When the W/o-Hf0.5Zr0.5O2/W stack in short circuit ((001)-oriented Pca2_1 film, (110)-oriented metal) (8 cation planes thick, ordered alloy, bcc W strained to fit the film, abrupt single-domain model, polarization counted from cubic fluorite, with Nb in place of all the outermost cations and 1/2 O added for each outermost cation at its top interface, polarized away from the top interface, at the interface that the polarization points toward) is calculated with r2SCAN+rVV10 (remark: not checked against measurements), the 2D density of Hf(film)···W(electrode) close contacts is 15.1 per nm², the shortest distance from a film hafnium atom to an electrode tungsten atom is 2.84 Å and the mean contact distance between the film's hafnium and the electrode's tungsten atoms is 3.30 Å. When AlH(acac)(ads) → AlH(ads) + acac(ads) on Ir(111) (acac: acetylacetonate) is calculated with harmonic transition-state theory on optB88-vdW//rev-vdW-DF2 (remark: the same calculation in rev-vdW-DF2 missed its lab check on barriers; the barrier may be far too high, as the path may not begin at the reactant's lowest pose; DFT didn't follow the whole path), the 200 °C forward rate constant, log10(k/s⁻¹) is -8.7, the 300 °C forward rate constant, log10(k/s⁻¹) is -4.9, the 400 °C forward rate constant, log10(k/s⁻¹) is -2.3 and the base-10 logarithm of the per-site reverse rate constant in s⁻¹ at 300 °C and unit coverages is 11.0. We ran HSE06 hybrid DFT on the Al_Ga-V_Ga associate in InGaZnO4 in P2/m (Ga and Zn ordered in rows, charge -2, spin 1/2, about Cs symmetry, nucleus: Al with 5 O at 1.81 to 1.91 Å, part of the defect, 1.83 Å from the atom with the most spin) and found that its N↑ − N↓ in the atom's Voronoi cell is -0.013 electrons, its integrated s spin density inside the atomic PAW sphere is -0.003 electrons, its p-orbital spin population in the atom's PAW sphere is -0.007 electrons and its integrated d spin density inside the atomic PAW sphere is -0.004 electrons. When substitutional Mo at one Te site next to a vacant Te site in the same Te plane of freestanding single-layer 2H-MoTe2 is calculated with HSE06 hybrid DFT (remark: the same atoms are lower as another defect; the spin is unsure; may be a broken-symmetry spin state; such sites, shapes and spins missed their lab check), the μ_spin, net, at charge +2 is 0.0 Bohr magnetons, the μ_spin, net, at charge 0 is 0.0 Bohr magnetons, the μ_spin, net, at charge -1 is 1 Bohr magnetons and the μ_spin, net, at charge -2 is 2 Bohr magnetons. We ran vdW-DF2 on HfCl4 on an initially clean (100) surface of TaC (molecular adsorption, coverage 0.78 nm⁻²) (remark: the same calculation in r2SCAN+rVV10 missed its lab check) and found that its adsorption energy, negative when adsorption is favourable is -2.71 eV. We ran HSE06 on r2SCAN geometries on interstitial helium atom at an I₁-type stacking fault on (0001) in ZnO in P63mc (net charge 0 e) (remark: not checked against measurements) and found that its minimum segregation energy over the fault sites (E_seg < 0 when bound) is 0.281 eV and its minimum segregation energy among sites near the fault, negative if attractive is -0.001 eV. When an O atom (bonded to 1 Si at 1.64 Å and 1 Al at 1.68 Å with an angle of 129°; 3.5 Å from the defect's centre; 0.7 Å into the amorphous SiO2 from the interface) at interstitial H (charge +1; 1.5 Å into the amorphous SiO2 from the interface) in a stack of a-Al2O3 on a-SiO2 is calculated with PBEsol ΔSCF on HSE06 geometries (remark: atoms' shifts narrowly missed their lab check; one small model of the interface; includes a wider rearrangement of the stack), the contribution of final-state screening to the oxygen 1s XPS shift compared with the same atom without the defect is -0.03 eV. We ran r2SCAN meta-GGA on O_i in bixbyite In2O3 (net charge 0 e) and found that its Bader atomic charge at a single In site (distance to defect centre: 2.8 Å) is 1.94 e, its average Bader charge of 2 O atoms 2.9 Å from the defect center is -1.28 e, its Bader atomic charge at a single O site (distance to defect centre: 3.1 Å) is -1.29 e, its average Bader charge of 2 In atoms 3.2 Å from the defect center is 1.94 e, its Bader atomic charge at a single In site (distance to defect centre: 3.3 Å) is 1.94 e and its Bader atomic charge at a single O site (distance to defect centre: 3.6 Å) is -1.28 e. We ran r2SCAN meta-GGA on fluorine atom in an interstitial hole at the Σ5 (210)[001] symmetric tilt coincidence-site-lattice boundary in CsCl-structure NiAl (A = 0.73 nm² per solute) (remark: not checked against measurements) and found that its E_seg,min (bulk interstitial reference in NiAl, negative = bound) is -2.04 eV. We ran detailed balance with unit sticking on optB88-vdW//rev-vdW-DF2 on adsorbed CH2NH on the silicon-terminated (210) surface of TiSi (indexed with b < c < a) (remark: the same calculation in rev-vdW-DF2 missed its lab check on binding energies) and found that its log10 k_des(200 °C) in s⁻¹ is 1.4, its log10 k_des(300 °C) in s⁻¹ is 4.3 and its log10 k_des(400 °C) in s⁻¹ is 6.3. We ran scalar-relativistic r2SCAN on an isolated pair of neutral Mg and Pb atoms (lowest electronic state found, head-on collision, by centre-of-mass energy) (remark: not checked against measurements) and found that its apsis of the collision at 300 eV is 0.812 Å, its apsis of the collision at 1000 eV is 0.566 Å and its apsis of the collision at 3000 eV is 0.3918 Å. We ran PBEsol on r2SCAN geometries on one impact of a neutral 25 eV He atom on clean W(100) (incident along the normal, on a line that passes 0.81 Å from W at the top and 1.67 Å from W 1.5 Å below the top, slab at 0 K) (remark: not checked against measurements; one trajectory, not a mean; too near zero to tell its sign) and found that its E(relaxed slab) + E(departed species at rest) − E(initial slab) − E(free projectile) is -0.01 eV. When gaseous AlH(CH3)2 is calculated with ωB97X-D3(BJ), the dipole moment μ is 0.75 D. When the C_Si-N_O associate in alpha-quartz SiO2 (charge -1, atom: N with 1 C at 1.32 Å and 1 Si at 1.63 Å, part of the defect) is calculated with HSE06 ΔSCF on r2SCAN geometries (remark: such values missed their lab check), the N 1s XPS chemical shift vs. N on the O site (q = -1) is 0.80 eV. When the C_O-V_O associate in alpha-Al2O3 in R-3c (charge +1, spin 1/2, about C1 symmetry, nucleus: O with 4 Al at 1.86 to 1.99 Å, 2.67 Å from the atom with the most spin) is calculated with PBEsol on HSE06 geometries, the ¹⁷O isotropic hyperfine coupling constant is -22.8 MHz, the uniaxial hyperfine constant b of the oxygen-17 nucleus (A∥ = a + 2b) is -5.91 MHz, the nuclear quadrupole coupling constant of ¹⁷O is 2.03 MHz and the N↑ − N↓ in the atom's Voronoi cell is 0.039 electrons. We ran r2SCAN+rVV10 on the band of the symmetric Ge-B stretch of BH2 bonded to two Ge (one mode per cell) at the reacting site after the step B2H6(g) → BH3* + BH3(g) (at the two atoms of one dimer (bare Ge and bare Ge)) on otherwise H-covered Si(001)-2×1, with its top layer of Ge (simulation cell of 2.4 nm²) (remark: not checked against measurements; this method's intensities are noisy on Si and Ge, and weak ones by twofold or more; the product may have lower forms) and found that its surface-normal component of the infrared intensity per cell is 0.4 km/mol. When a Si dangling bond (backed by three Si) with added F near the interface of nitrided SiO2 on Si(001) (in the silicon, 1.4 Å away from interface 1) is calculated with r2SCAN meta-GGA (remark: one site in one model; the site was built around H, so may be tight; a lower structure may be missing; not checked against measurements), the passivation energy relative to F2 molecules (negative if exothermic) with the Fermi level at Si midgap is -4.87 eV and the defect passivation energy with HF as the reactant and 1/2 H2 as the byproduct (Fermi energy at the center of the silicon bandgap, negative if exothermic) is -2.05 eV. We ran rev-vdW-DF2 on CH2C(CH2)NC(CH2)N on Ni-terminated delta-Ni2Si(100) (axes b < a < c) and found that its smallest bond length between C of the adsorbate and Ni of the surface is 2.00 Å, its smallest bond length between N of the adsorbate and Si of the surface is 1.74 Å, its smallest bond length between N of the adsorbate and Ni of the surface is 1.93 Å, its maximum C-C bond length within the adsorbate is 1.48 Å and its longest carbon-nitrogen bond length in the adsorbate is 1.36 Å. We ran ωB97X-D3(BJ) on gaseous MgCl(OtBu) (name: (tert-butoxo)chloromagnesium) and found that its zero-point vibrational energy is 3.466 eV. When tetragonal (P42/nmc) HfO2 with Al on 6.25% of the cation sites and compensating vacancies on 1.56% of the O sites (clamped to the polar phase's (111) plane at -2% biaxial strain, in its own lowest orientation, one quasi-random Hf30Al2O63 cell) is calculated with r2SCAN+rVV10 (remark: not checked against measurements; the tetragonal cell is distorted, and is tetragonal only on average), the mean optical dielectric constant is 4.61. When the removal of one surface atom as H2O(g) on rearranged form of bare monoclinic HfO2(001), after adsorbing 5.7 HF per nm² (1.05 nm² cell) is calculated with HSE06//r2SCAN+rVV10 (remark: not checked against measurements; a rebuilt layer, which a real surface needn't reach; an upper bound), the removal energy of the most easily removed site found, with surface species providing any ligands is 1.44 eV. We ran r2SCAN meta-GGA on interfacial N in the Ru(0001)/Ti(0001) coincidence cell (1 solute per 1.01 nm², 16:13 surface unit cell match, twist angle 13.9°, Ti strain 2.2% and 2.2%) (remark: this method missed its lab check; an idealized interface, with no sites tried inside the Ti; the conductor would break within itself first) and found that its ΔW_sep per solute atom (Rice-Wang), solute on the Ti fracture surface, negative for embrittlement is -1.12 eV and its areal change in interface separation energy caused by the solute, solute left on the Ti surface is -0.18 J/m^2. When the reaction SnCl4* → Sn vacancy + SnCl4(g) at a top Sn atom (originally bonded to 6 F) on SnF4(001) (1.65 nm² cell) is calculated with r2SCAN+rVV10 (remark: not checked against measurements; a state may be metastable), the desorption energy of the volatile etch product is 2.08 eV. When gaseous PtCl4 (name: platinum tetrachloride) is calculated with ωB97M-V without VV10//ωB97X-D3(BJ), the μ is 0.00 D.